Simulation summary

compound; space group; method; remark; net magnetic moment μ [Bohr magnetons per atom]
Sr₄Co₃RuO₁₂; Pnnm, #58; r2SCAN+U; the magnetic order is undecided; 0.7